## ordered In0.25Al0.75As (space group No. 215), Ru replacing Al (Ru_Al), an ordered alloy
hybrid DFT (HSE06) results
minimum Ru–As interatomic distance in charge state -2: 2.46 Å
distance of the Ru atom from the lattice site, charge -2: 0.01 Å